First-principles data

| formula | symmetry | system | functional | remark | result |
|---|---|---|---|---|---|
| HfAl2O5 glass | - | one He atom, transition state at the bottleneck of one cell, ring of 4 Al and 4 O atoms, centered 1.26 Å from the nearest atom of the unperturbed glass, shortest He–Al distance 1.84 Å | r2SCAN+rVV10 | a learned potential made the glass; bonds of the glass change | helium partial charge from Bader analysis -0.07 e; maximum host-atom displacement 0.72 Å; glass strain energy 0.57 eV |
| Si(100)-(2×1), with one Cl on each dimer atom | - | reacted AlMe3 (split into C2H6AlCl (with Cl from the slab, with no bond to the surface) and CH3 (on Si)), coverage 0.85 per nm² | r2SCAN on r2SCAN+rVV10 geometries | other products may be lower | E_vac(with adsorbate) − E_vac(without adsorbate) -0.14 eV |
| gas-phase dissociation ZrCl(OMe)3 → ZrCl(OMe)2 + OCH3 | - | - | ωB97M-V//ωB97X-D3(BJ) | not checked against measurements | D_0 4.84 eV |
| gas-phase dissociative electron attachment e⁻ + MeOCH2CH2OMe → CH3OCH2CH2⁻ (as loosely held pieces) + OCH3 | - | parent molecule: 1,2-dimethoxyethane | PBE0-D3(BJ)//ωB97X-D3(BJ) | not checked against measurements | thermochemical threshold at 0 K 2.49 eV |
| Cu native-oxide surrogate, Cu2O(100) with 5.6 bridging OH per square nanometer | - | reaction [C4H9S]* + Ru(tmm)(CO)3 → [C4H9S]Ru(tmm)(CO)2* + CO (Ru(tmm)(CO)3 = tricarbonyl(trimethylenemethane)ruthenium) at a full inhibitor layer of butanethiol (bound by BuSH + OH* → C4H9S* + H2O; 5.6 per nm²), less one molecule per cell,, lateral cell area 1.43 nm², under 10 Pa of gas | transition-state theory on r2SCAN+rVV10 | not checked against measurements; from a constrained structure, not a true saddle; with estimated vibrations | log10 A (s⁻¹), reaction from the adsorbed state, 250 °C 12.4; log10[k(250 °C)/s⁻¹] for the adsorbed precursor state reacting -26.2 |
| α-cristobalite SiO2(101) with 4.9 F per nm² | - | ligand transfer F* + Si(CH3)3(NMe2) → NMe2* + SiF(CH3)3, which hands NMe2 to a top Si atom (originally bonded to 3 O and 1 F), 1.63 nm² cell | HSE06-D3(BJ)//r2SCAN+rVV10 | not checked against measurements | energy of adsorption before the reaction step (negative if bound) -0.49 eV; energy of reaction between the separated reactants and the separated products -0.45 eV; ΔE_rxn (separated reactants → adsorbed products, before desorption) -0.89 eV; energy to desorb the gaseous product 0.44 eV |
| dissociation step *COH → *OH + *C on the (0001) facet of Ru | - | - | rev-vdW-DF2 | - | r(C···O) of the scissile bond in the transition structure 2.02 Å; ν_imag of the transition state (magnitude, slab frozen) 260 1/cm; transition-state net Bader charge of the adsorbate -0.83 e; ZPE difference between transition state and initial state -0.04 eV |
| MgO | Fm-3m, #225 | Mg-site vacancy (V(Mg)), charge +2, spin 2, about D4h symmetry, nucleus: O with 6 Mg at 2.08 to 2.14 Å, 2.94 Å from the atom with the most spin, mean of 8 alike | r2SCAN on HSE06 geometries | HSE06, which gave the structure, may spread the hole too far; in a test radical the isotropic part was over 25% off the all-electron value | ¹⁷O A_iso -1.01 MHz; axial component of the ¹⁷O hyperfine tensor, (A∥ − A_iso)/2 -1.54 MHz |
| aqueous cleavage of the Ti-N bond of Ti(NH2)3-NHTi(NH2)3 (a cluster model of a nitrogen-rich nitride of Ti) by HO2⁻ (keeping its O-O bond) | - | 3 extra explicit H2O, [etchant] = 1 M, direct route, no adduct | ωB97M-V/C-PCM//B3LYP-D4 | this method missed its lab check; the metal has fewer neighbors than in many solids, so may react far more easily than its film; the metal may hold too few waters; ωB97M-V's barriers on metals are below measured ones; forms with a further bridge, which can be much lower, were left out | Gibbs free energy barrier at 25 °C (largest rise from the reactants or any preceding minimum) 13.0 kJ mol⁻¹; decadic logarithm of the Eyring–Polanyi rate per bond in s⁻¹ at 25 °C with etchant at 1 mol dm⁻³ 10.5 |
| corundum (Al2O3) | - | vacancy–C defect pair (V(O)–C(Al)), charge 0, spin 1/2, about C1 symmetry, nucleus: Al with 5 O at 1.85 to 2.00 Å and 1 C at 2.23 Å, 2.23 Å from the atom with the most spin | r2SCAN on HSE06 geometries | this charge is never the stable one; the sign means little, as η is near 1 | aluminum-27 nuclear quadrupole coupling eQV_zz/h -3.86 MHz |
| P42/nmc tetragonal Hf0.5Zr0.5O2, Al on 12.5% of cation sites, compensating O vacancies on 3.12% of O sites | - | +2% biaxial strain relative to the polar phase's (111) plane, lowest-energy orientation for this phase, one Hf14Zr14Al4O62 SQS cell | r2SCAN+rVV10 | not checked against measurements; the tetragonal cell is distorted, and is tetragonal only on average | calculated bandgap energy (counting any defect levels) 4.3 eV |
| decomposition of an adsorbed C6 chain to adsorbed CCCC and adsorbed C2 on aluminum-terminated Al3Ti(110) | - | chain-C6: a chain of bare carbon atoms | r2SCAN+rVV10//rev-vdW-DF2 | the same calculation in rev-vdW-DF2 missed its lab check | E_TS − E_IS, with the adsorbed reactant as initial state 1.20 eV |